First-principles data

## GaYO3 in R3c
WC results
remark: doubtful: it includes the strain energy of another functional's geometry
formation enthalpy: -2.8 eV/atom

## Ge3SSeTe in P3m1
LDA results
remark: doubtful: it includes the strain energy of another functional's geometry
formation enthalpy: -0.2 eV/atom

## NbSe2 in P63/mmc
PBE+D3(BJ) results
formation enthalpy: -0.9 eV/atom

## YGdBr6 in C2
PBE+D3(BJ) results
formation enthalpy: -2.1 eV/atom